Calculated properties

Crystal, Symmetry, Case, Method, E_vac − E_VBM [eV]
Sc2S2Se(100), #119, 11.3 Å thin film, r²SCAN, 6.01